First-principles data

Compound, Case, Theory, Peak pull-back force F_max(Cl) [eV/Å], Chlorine height increase Δh at peak force [Å], Zenith angle of the direction of travel as the ejected Cl clears the surface [°], Surface-parallel component of the Cl kinetic energy at escape [eV], Slab kinetic energy as the Cl atom clears the surface [eV], Maximum atomic displacement in the slab as the Cl atom clears the surface [Å]
"monolayer of MoS2, then modified (added Cl: 2.9 per nm²)", "recoil ejection of Cl from the surface, kick along the outward normal to the Cl atom, which has 2 Cl-Mo bonds to the surface and lies 4.29 Å below the highest atom, 1.40 nm² cell at 0 K, one trajectory after a recoil of 4.789 eV", r²SCAN molecular dynamics, 2.38, 0.95, 21, 0.04, 0.49, 1.21
"initially bare Ge(100), with buckled dimers (p(2×2)), then modified (added Cl: 4.7 per nm²)", "recoil ejection of Cl from the surface, kick along the outward normal to the Cl atom, which has 1 Cl-Ge bond to the surface and is outermost, 1.28 nm² cell at 0 K, one trajectory after a recoil of 4.054 eV", r²SCAN molecular dynamics, 2.38, 0.58, 21, 0.06, 0.18, 0.47
Cl-modified Mo(110) (4.8 Cl nm⁻² added to the bare surface), "recoil ejection of Cl from the surface, individual trajectory of chlorine recoiling perpendicularly outward from 0.01 Å below the slab's highest atom, initial kinetic energy 4.749 eV, 3 Cl–Mo bonds to the surface, 0 K, 0.84 nm² cell", r²SCAN molecular dynamics, 2.07, 0.78, 5, 0.01, 0.08, 0.13